DFT results

Calculations on Sn_In in rhombohedral Cd2In3AlO8 (R-3m) (substitution level 1/6) with HSE06 yield a calculated largest spacing between adjacent energy levels near the Fermi level of 2.196 eV and a calculated occupied-unoccupied gap of 0.000 eV. Calculations on orthorhombic Sr2CuO3 (distrontium copper trioxide) (Immm) with PBEsol+DMFT yield a maximum PM-phase persistent d-shell moment of 0.135 μB and a max. d-shell μ_inst of 0.759 μB. With r2SCAN-L, we obtain for monoclinic Mg7PbGe4 (Cm) (large pair separation) a DOS within ~0.4 eV of E_F of 0.240 states/eV per atom. Calculations on orthorhombic MnFe2Ge3 (Cmmm) with r2SCAN+rVV10 yield a DOS within ~0.4 eV of E_F of 0.527 states/eV per atom, a spin polarization near the Fermi level of 13.74 % and a largest atomic spin magnetic moment of 2.747 μB. Calculations on O_i[0] in orthorhombic In3AlN4 (Amm2) (32-atom host supercell) with DD-RSH-CAM yield a calculated largest spacing between adjacent energy levels near the Fermi level of 1.503 eV and a calculated occupied-unoccupied gap of 1.503 eV. With HSE06, we obtain for monoclinic Ge2ZrF8 (C2/m) (remark: doubtful: it includes the strain energy of another functional's geometry) a formation energy from the elements of -2.90 eV atom⁻¹. With r²SCAN, we obtain for orthorhombic Ta3Mo2Rh (Cmmm) a DOS within ~0.2 eV of E_F of 0.402 states/eV per atom. With PBEsol, we obtain for the (001) surface of Ba2GaSe (Cmcm) (4.5 Å film) a surface formation energy of 0.54 J/m². Calculations on rhombohedral SrNiAl2 (R3m) with r²SCAN yield a lattice parameter along the a axis of 4.247 angstrom, a c of 17.04 angstrom, a ρ of 3.750 g/cm³, an avg. NN distance r_NN of 2.624 angstrom and a closest atom–atom distance of 2.463 angstrom. With PBEsol, we obtain for the (11-20) surface of PtNi2Cu3 (P-6m2) (3.9 Å film) a DOS within ~0.2 eV of E_F of 1.102 states/eV per atom, a spin polarization near the Fermi level of -51.17 % and a largest atomic spin magnetic moment of 0.654 μB. With PBEsol, we obtain for orthorhombic CoNiInSb (Pmma) a formation energy from the elements of -0.09 eV atom⁻¹. With r²SCAN, we obtain for a rhombohedral Cu4Al3(11-20) slab (R3m) (t_film = 5.4 Å) an avg. NN distance r_NN of 2.440 angstrom, a slab thickness between the outermost nuclei of 4.270 angstrom and a closest atom–atom distance of 2.397 angstrom. With vdW-DF-cx, we obtain for orthorhombic Hf2O (Pnnm) (remark: doubtful: it includes the strain energy of another functional's geometry) a formation energy from the elements of -1.93 eV atom⁻¹. With WC, we obtain for Cl_S in rhombohedral Na3VO3S (R3c) (substitution level 1/4) (remark: doubtful: it includes the strain energy of another functional's geometry) a substitutional energy of 0.28 eV. Calculations on orthorhombic Mn2HfWO8 (Cmmm) with HSE06 (remark: not the ground state) yield a lattice parameter along the a axis of 6.496 angstrom, a b of 7.108 angstrom, a c of 5.990 angstrom, a ρ of 7.207 g/cm³, an avg. NN distance r_NN of 1.922 angstrom and a closest atom–atom distance of 1.885 angstrom. Calculations on an orthorhombic Ca2CdAs2(100) slab (Cmc2_1) (t_film = 8.6 Å) with PBEsol yield an EA of 3.48 eV. With r2SCAN+SOC, we obtain for P_Sb in trigonal SrCu2SnSb2 (P-3m1) (substitution level 1/8) a DOS within ~0.4 eV of E_F of 0.192 states/eV per atom. With r²SCAN, we obtain for As_Te (next to 4 Hg) in monoclinic Hg3ZnSe2Te2 (Pm) (substitution level 1/8) a substitutional energy of 0.76 eV. Calculations on a tetragonal ZrTiGe(001) slab (I4/mmm) (t_film = 22.3 Å) with BEEF-vdW yield a DOS within ~0.2 eV of E_F of 1.085 states/eV per atom. With PBEsol, we obtain for Ru_Fe in tetragonal Nb2FeB2 (P4/mbm) (substitution level 1/6) a DOS within ~0.4 eV of E_F of 0.506 states/eV per atom, a spin polarization near the Fermi level of 26.12 %, a total magnetization of the cell of 9.043 μB and a largest atomic spin magnetic moment of 1.751 μB. With HSE06, we obtain for a neutral Sn vacancy in Rb2CdSn (Cmcm) (32-atom cell) (remark: doubtful) a calculated largest spacing between adjacent energy levels near the Fermi level of 0.300 eV and a total magnetization of the cell of 0.000 μB. Calculations on a tetragonal LaRu2GeP(100) slab (I4mm) (t_film = 6.2 Å) with HSE06 yield a DOS within ~0.2 eV of E_F of 0.495 states/eV per atom. With PBEsol+SOC, we obtain for rhombohedral LiHoSe2 (R-3m) a largest atomic spin magnetic moment of 3.573 μB and a maximum absolute local orbital moment of 3.521 μB. With HSE06, we obtain for Se_Ni in cubic Ni2GeO4 (nickel orthogermanate) (Fd-3m) (substitution level 1/8) an average nearest-neighbor distance at the 6-coordinate dopant site of 2.277 angstrom and an atomic volume change ΔΩ/Ω_0 of 5.282 %.